Computed values

Y substituting for La in LaAuSb2 (P4/nmm) (25% Y) was studied in DFT (PBEsol), where its density of states N(E) averaged over approximately E_F ± 0.4 eV equals 0.288 states/eV per atom.

Within r2SCAN meta-GGA, Ta2W2Ge3Si5 (Pm) is found to have a density of states N(E) averaged over approximately E_F ± 0.4 eV of 0.236 states/eV per atom.

Within DFT (PBEsol), a Se atom occupying a P lattice site (next to 3 Ta and 3 W) in Ta2WVP4 (P3m1) (25% Se doping) is found to have a density of states N(E) averaged over approximately E_F ± 0.4 eV of 0.462 states/eV per atom.

Within vdW-DF2, Zr substituting for Hf (site 1 of 2) in Hf2TiIrSi4 (Pm) (25% Zr) is found to have a density of states N(E) averaged over approximately E_F ± 0.4 eV of 0.483 states/eV per atom.

Within optB88-vdW, W2MoSi6 (Fmmm) is found to have a density of states N(E) averaged over approximately E_F ± 0.4 eV of 0.133 states/eV per atom.

A Zn atom occupying an In lattice site in Zr2InC MAX phase (P6_3/mmc) (12.5% Zn doping) was studied in DFT (PBEsol), where its density of states N(E) averaged over approximately E_F ± 0.4 eV equals 0.403 states/eV per atom.

Within DFT-LDA, Mn4CoIr3Si4 (Pm) is found to have a density of states N(E) averaged over approximately E_F ± 0.4 eV of 0.759 states/eV per atom, a degree of spin polarisation around E_F of -16.67 %, a highest spin magnetic moment among all atomic sites of 2.843 μ_B and a formation energy referenced to the Pnma phases of MnCoSi and MnIrSi of 13.17 meV per atom.

Within optB86b-vdW, a neutral Pd vacancy defect in L10 PdPt (P4/mmm) (32-atom simulation cell) is found to have a density of states N(E) averaged over approximately E_F ± 0.4 eV of 1.488 states/eV per atom.